Computed values

| Crystal | Case | Theory | Remark | Result |
|---|---|---|---|---|
| bare α-quartz SiO2(0001), closed by siloxane bridges | reaction Ta(NMe2)5 → Ta(NMe2)4* + NMe2* (dissociative adsorption), 1.44 nm² cell | HSE06-D3(BJ)//r2SCAN+rVV10 | not checked against measurements; another bond may react more easily; may be largely strain | final-state energy referenced to the separated reactants 2.57 eV |
| MoOI(ads) → MoI(ads) + O(ads) on tetragonal MoSi<sub>2</sub>(110) (Mo/Si termination) | - | optB88-vdW//rev-vdW-DF2 | this method puts whole depositions too far uphill | surface reaction energy ΔE, each adsorbate in its own cell 0.75 eV |